the reaction MoO2Cl2* → MoOCl2* + O* on Si-terminated tetragonal MoSi2(112) precovered with 7.3 O per nm², 1.24 nm² cell
functional: harmonic transition-state theory on rev-vdW-DF2
remark: this method missed its lab check on clean surfaces' barriers; the surface itself rearranges; an adsorbed state may be short-lived; it may split as it lands; the layer has a lower arrangement that the search missed; may include a further rebuilding of the surface; only an estimate, as no saddle converged; may be too fast, as any rise to the separated fragments isn't counted
decadic logarithm of the forward rate coefficient in s⁻¹ at 200 °C: 10.1
decadic logarithm of the forward rate coefficient in s⁻¹ at 300 °C: 10.6
decadic logarithm of the forward rate coefficient in s⁻¹ at 400 °C: 10.9

porous organosilicate glass (SiCOH) with a CH3:Si ratio of 2:3 (Si27C18O45H54 model), reaction Si-CH3 + NH3 → Si-NH2 + CH4 of one molecule with one Si-CH3 bond, at one 1.84 Å bond picked for a low transition state and for a low product, with the attacked Si bonded to 3 O and 1 C, and the leaving C to 3 H and 1 Si at angles of 111°, 111° and 111° to the bond, with the molecule beside it, before it reacts
functional: r2SCAN+rVV10
remark: the glass is a bond-switching model
distance between the attacked Si and the leaving C: 1.84 Å
r(Si_attacked–N_molecule): 4.05 Å
N–H distance (N from the molecule, H the transferred atom): 1.02 Å
interatomic distance between the departing C and the migrating H: 3.29 Å

gas-phase electron-impact dissociative ionization Rh(C2H4)(CO) + e⁻ → C2H4⁺ + Rh(CO) + 2e⁻
functional: CCSD(T)//ωB97X-D3(BJ)
remark: not checked against measurements
0 K thermochemical threshold energy: 11.82 eV

amorphous SiCN:H with a hydrogen content of 39 at.% (simulation cell Si36N22C28H54), reaction Si-CH3 + NH3 → Si-NH2 + CH4 of one molecule with one Si-CH3 bond, final state of the reaction at one representative bond, initial d(Si–C) = 1.87 Å, attacked Si bound to 2 N + 2 C, leaving C to 3 H + 1 Si, initial angles to the bond at C = 107°, 111°, 115°
functional: r2SCAN+rVV10
remark: the glass is a bond-switching model
r(Si_attacked–N_molecule): 1.71 Å

reaction Ge(NH2)4⁺(g) → Ge(NH2)3(g) + NH2⁺(g)
functional: ωB97M-V//ωB97X-D3(BJ)
remark: not checked against measurements
E_diss at 0 K: 6.29 eV

heavily Si-doped GaN (P6₃mc) at a doping level of 6.1×10²⁰ cm⁻³ (1.39% of Ga replaced), neutral dopants in a periodic supercell, undoped r2SCAN lattice parameters, without SOC
functional: LAK on r2SCAN geometries
remark: not checked against measurements
theoretical host E_g without dopants: 2.699 eV

adsorbate-free β-Ga2O3(010), reaction HfCl4 → HfCl3* + Cl* (dissociative adsorption), in-plane supercell area 1.37 nm²
functional: r2SCAN+rVV10
remark: this method missed its lab check on barriers
ΔE‡ (from the adsorbed state): 0.18 eV
transition-state energy relative to the separated reactants: -3.71 eV
reverse barrier: 0.37 eV

O diffusion toward the bulk at the Rh(111) surface, most weakly bound O adatom at a coverage of 10.6 atoms/nm² (6 per cell), the rest remaining adsorbed, from its most stable surface site to its most stable subsurface site within 2.15 Å of the surface
functional: r2SCAN+rVV10 + harmonic transition-state theory on rescaled rev-vdW-DF2 geometries and vibrations
remark: not checked against measurements; the slab may have a lower magnetic state; the saddle leads to a state with a displaced host atom
decimal logarithm of the rate constant k in reciprocal seconds at 200 °C: -10.2
decimal logarithm of the rate constant k in reciprocal seconds at 300 °C: -6.1
decimal logarithm of the rate constant k in reciprocal seconds at 400 °C: -3.3

reaction of ZrF4 with HCOOH to form Zr(HCOO)F3 and HF in the gas phase
functional: transition-state theory with Eckart tunneling on PW6B95-D3(BJ)//ωB97X-D3(BJ)
remark: the same calculation in ωB97M-V missed its lab check on rates; overstated, as the saddle lies below the reactants
log10 of the high-pressure-limit rate constant (cm³ molecule⁻¹ s⁻¹) at 100 °C: -13.6
log10 of the high-pressure-limit rate constant (cm³ molecule⁻¹ s⁻¹) at 200 °C: -13.7
log10 of the high-pressure-limit rate constant (cm³ molecule⁻¹ s⁻¹) at 300 °C: -13.7
log10 of the high-pressure-limit rate constant (cm³ molecule⁻¹ s⁻¹) at 400 °C: -13.7

product complex of the gas-phase protolysis Al(N(CH3)2)3 + HCOOH → Al(N(CH3)2)2(HCOO) + HN(CH3)2, multiplicity: singlet
functional: ωB97X-D3(BJ)
molar entropy at 298 K and 1 bar referenced to the isolated reactants: -162.7 J/(mol K)
sum of Hirshfeld atomic charges Σq over the fragment from reactant 1: 0.19 e

Si (elemental silicon), substitutional gold neighboring fluorine in an interstitial position, overall spin moment 0 μB when the defect charge is +2, 1 μB when it is +1
functional: DFT-HSE06
remark: it has rearranged away from the named sites; such values missed their lab check
Franck–Condon relaxation energy in charge state +2 after a vertical transition from charge state +1: 0.11 eV
electron–phonon coupling strength (Huang–Rhys factor) in charge state +2, from the geometry of charge state +1: 8.6
effective phonon energy at charge +2, +2/+1 configuration coordinate: 13 meV
Franck–Condon relaxation energy in charge state +1 after a vertical transition from charge state +2: 0.10 eV
electron–phonon coupling strength (Huang–Rhys factor) in charge state +1, from the geometry of charge state +2: 8.5
effective phonon energy at charge +1, +2/+1 configuration coordinate: 12 meV

amorphous In-Ga-Zn-O (In:Ga:Zn = 4:2:3), In atom (bonded to 5 O; to 6 O without the defect; 2.46 Å from the defect) at an O vacancy (charge +2; the missing O was bonded to 2 In and 2 Zn; nearest metals Zn at 2.3 Å, In at 2.5 Å, Zn at 2.6 Å, In at 3.1 Å and In at 3.3 Å)
functional: DFT-r2SCAN
remark: not checked against measurements; a learned potential made the glass; without the cell's charged background, about 0.2 eV higher per unit of positive charge; with the core hole its sign may differ
initial-state chemical shift of the In 1s binding energy from its mean in the defect-free film: 0.60 eV
defect-induced initial-state shift in the In 1s binding energy of the same atom: 0.46 eV

cleavage of the ScCl3–AsH3 bond in gas-phase ScCl3(AsH3)
functional: B2GP-PLYP-D3(BJ)//ωB97X-D3(BJ)
remark: not checked against measurements
BDE at 0 K: 0.94 eV

the gas-phase reaction Si(NiPr2)(OMe)3 → Si(OMe)3 + NiPr2
functional: PBE0-D3(BJ)
Si-L bond length in the reactant (L = leaving ligand, bound through N): 1.693 Å
total Wiberg-Mayer bond order to the leaving ligand: 0.87
relaxed force constant of the breaking bond: 469 N/m
QTAIM charge of the leaving ligand in the reactant: -0.76 e
electronic dissociation energy to unrelaxed fragments: 445 kJ/mol

substitutional point defect Be_B in an unsupported h-BN monolayer
functional: r2SCAN+rVV10
favoured charge state q for E_F in the middle of the gap: -1 e

wurtzite AlN [P63mc], Ni on Al's site, neutral, 3 unpaired electrons, 1e20 defects/cm³, 300 K, relaxation-time approximation
functional: PBEsol (partly with r2SCAN force constants) + T-matrix and Boltzmann transport
remark: the same calculation in r2SCAN missed its lab check; leaves out scattering by the defect's spin or reorientation
frequency below which phonons carry 50% of the heat: 3.3 THz
phonon mean free path at 50% cumulative thermal conductivity: 450 nm

ZrO2:Ca (6.25 cat%) in the monoclinic P21/c phase with compensating V_O on 3.12% of sites, on a (111) polar-phase template at +2% epitaxial strain, in its own energetically favored orientation, one Zr30Ca2O62 quasirandom configuration
functional: r2SCAN+rVV10
mass per unit volume: 5.751 g/cm^3
effective IR-active phonon frequency: 332 1/cm

clean α-Al2O3(0001), O atom (bonded to C and Ti) of intact adsorbed Ti(OiPr)4, 0.73 nm⁻² coverage
functional: r2SCAN ΔSCF on r2SCAN+rVV10 geometries
remark: its lab check passed, but had no case like this
BE(O 1s) relative to E_vac of the surface prior to adsorption (single-line experimental calibration): 536.21 eV
O 1s core-level shift with respect to the substrate line: 0.87 eV
O 1s CLS in the initial-state approximation, relative to the substrate peak: 1.57 eV
final-state relaxation term in BE(O 1s) − BE(substrate O 1s): -0.70 eV

amorphous In-Ga-Zn-O (In:Ga:Zn = 1:3:2), Zn atom (bonded to 4 O; 2.94 Å from the defect) at an O vacancy holding two H (charge +2; as one H on metal and a hydroxyl; the missing O was bonded to 1 In, 1 Ga and 2 Zn; nearest metals Ga at 1.7 Å, Zn at 2.1 Å, Zn at 2.3 Å, In at 2.8 Å and Ga at 3.5 Å)
functional: HSE06 on r2SCAN geometries
remark: such values missed their lab check; a learned potential made the glass
⁶⁷Zn quadrupolar coupling constant C_Q: 18.7 MHz

(30-31) twin in WC-type TaN
functional: DFT-PBEsol
remark: not checked against measurements; the cut leaves faces that lie above the crystal's plain ones
work of separation per unit area: 4.12 J/m²

Ge–Ge bond cleavage in the SiGe cluster model Ge(SiH3)2(OH)-GeH3 by HF2⁻ in aqueous solution, reactants plus 3 explicit H2O, etchant conc. 1 M, direct non-adduct route
functional: LC-ωPBE-D3(BJ)/SMD//B3LYP-D4
remark: this method missed its lab check; in ωB97M-V/SMD it lies below a neighboring minimum, so is no barrier from that side
G(TS3, H transfer) − G(isolated reactants) at 25 °C: 143.7 kJ/mol

cubic diamond (carbon), substitutional boron neighboring hydrogen in an interstitial position, charge 0, C1 but nearly Cs symmetry, local vibrational mode: the 3rd highest of 3
functional: DFT-r2SCAN
mode frequency (harmonic): 1400 1/cm
harmonic vibrational frequency with the defect's ¹¹B replaced by ¹⁰B: 1427 1/cm

bilayer of α-In2Se3 (fourfold side down) on α-In2Se3 (fourfold side up) in AcBbA AbBcA stacking, vertical pressure P_z = 0.5 GPa, site labels in bottom-up order, uppercase anions
functional: r2SCAN+rVV10
remark: not checked against measurements; a layer's own planes slip at some shifts, so it may keep its form only by symmetry
energy (enthalpy) relative to AcBbA BcCaB stacking: 124.36 meV per unit cell
interlayer spacing d (between the facing atomic planes): 3.780 Å

bare Ru(0001) slab, reaction [C5H7O2]* + Ru(PhEt)(Et-chd) → [C5H7O2]Ru(PhEt)* + Et-chd (Ru(PhEt)(Et-chd) = (1-ethyl-1,4-cyclohexadiene)(ethylbenzene)ruthenium) at a full inhibitor layer of acetylacetone (enol) (bound by Hacac → C5H7O2* + ½ H2; 2.5 per nm²), less one molecule per cell,, cell footprint 1.57 nm², gas pressure set to 10 Pa
functional: transition-state theory on r2SCAN+rVV10
remark: not checked against measurements; from a constrained structure, not a true saddle; the constraint may raise the top; the true top may be higher; with estimated vibrations
Arrhenius activation energy of the reaction from the adsorbed state at 250 °C: 2.24 eV
log₁₀ of the Arrhenius prefactor for the surface reaction starting from the adsorbed state, in s⁻¹, at 250 °C: 15.0
decadic logarithm of the rate coefficient in s⁻¹ for reaction out of the adsorbed state at 250 °C: -6.6
log10 of the reaction probability at 250 °C: -14.4